{"compound": "O vacancy in amorphous In2O3 (in cells of 150 atoms)", "system": "mean over sites", "method": "HISS", "remark": "a learned potential made the glass; leaves out levels buried in the valence band, so may be too shallow; some of its traps are shallow in r2SCAN, and may ionise in a larger cell", "filled Kohn-Sham defect level relative to the conduction band minimum (charge 0) [eV]": -1.06}